1. H2S/In0.5Ga0.5As(110), clean surface, non-dissociative adsorption, θ = 0.69 nm⁻²: rev-vdW-DF2//r2SCAN+rVV10 (remark: the same calculation in r2SCAN+rVV10 missed its lab check; the alloy is an ordered stand-in) adsorption energy E_ads (negative = exothermic) -0.70 eV